Computed values

- Y6Au5Ga in Immm, no. 71: r²SCAN (remark: metallic, and in good metals electrons carry most of the heat) ratio of bulk to shear moduli (K/G) 2.60, longitudinal elastic wave velocity (v_l) 3.78 km/s, transverse sound velocity 1.91 km/s, average sound speed v_avg 2.14 km/s, Debye temperature T_D 224 K, minimum phonon thermal conductivity 0.52 W m⁻¹ K⁻¹
- SnMoO4 in I4_1md, no. 109: r²SCAN ratio of bulk to shear moduli (K/G) 2.34, longitudinal elastic wave velocity (v_l) 7.42 km/s, transverse sound velocity 3.87 km/s, average sound speed v_avg 4.33 km/s, Debye temperature T_D 567 K, minimum phonon thermal conductivity 1.6 W m⁻¹ K⁻¹